Calculated properties

Task: estimate the optB88-vdW//rev-vdW-DF2 result for the reaction Ru(tmm)(CO)* → Ru(CO)* + tmm* on Ru(0001) (tmm: trimethylenemethane) (remark: this method puts whole depositions too far uphill).
Answer: reaction energy at infinite separation of the adsorbed species -0.03 eV